DFT results

| formula | symmetry | theory | ΔHf [eV atom⁻¹] |
|---|---|---|---|
| Co17Al15 | Fm-3m | r²SCAN | -0.48 |
| NbAl | P4/mmm | r²SCAN | -0.35 |
| Mg5Hf2N6 | C222 | HSE06 | -1.00 |
| ZnBe2Se3 | P3m1 | r²SCAN | -0.87 |
| In6Sn5 | I4/mmm | PBEsol | 0.01 |
| LiBaInS3 | Cmcm | vdW-DF3-opt2 | -1.40 |
| KSbO(OH)4 | P-1 | r²SCAN | -1.40 |
| ScSb(BO3)2 | R-3 | r²SCAN | -2.55 |
| YSb3S6 | Pmn21 | HSEsol | -0.79 |
| Ni3InN | Pm-3m | r²SCAN | -0.14 |
| lithium strontium phosphate | P63 | r²SCAN | -2.92 |
| Ca5MgZn8O2N8 | R-3m | r²SCAN | -0.94 |